DFT-PBEsol run on Cr2AlNbSe6 (R3), -0.75% biaxial strain in the (0001) plane finished: density of states within about 0.2 eV of the Fermi energy = 0.324 states/eV per atom, spin polarisation near the Fermi level = -48.69 %, maximum atom-resolved spin moment = 2.652 μ_B, E_strain = 0.949 meV per atom, avg. in-plane stress (+ = tension) = -0.991 GPa
TPSS run on Fe2CoNi (P4/mmm), +1% biaxial strain in the (100) plane, other dimensions held finished: calculated VBM–CBM gap = 0.0 eV
DFT-PBE run on tetragonal Ba2HfMnO6 (P4/mmm) (remark: not the ground state) finished: net spin moment = 0.3 Bohr magnetons per atom
PBE+D3(BJ) run on trigonal Sn2Re2S7Se (P3m1), +1% biaxial strain in the (0001) plane finished: a = 3.471 angstrom, lattice constant c = 23.38 angstrom, mass density = 6.215 g/cm³, avg. NN distance rNN = 2.516 angstrom, shortest Se–X distance (X in the first shell) = 2.539 angstrom, longest center-to-vertex distance in the Se coordination polyhedron = 2.539 angstrom